{"compound": "H2FeO2", "space_group": "P-3m1", "system": "sheet, 5 layers", "method": "rev-vdW-DF2", "remark": "doubtful", "magnetic moment per atom [μB per atom]": 0.68}
{"compound": "D022 titanium trialuminide", "space_group": "I4/mmm, no. 139", "method": "r2SCAN", "electronic DOS in a window of about ±0.2 eV centered on the Fermi energy [states/eV per atom]": 0.400, "average band velocity magnitude at EF [10⁵ m/s]": 5.020}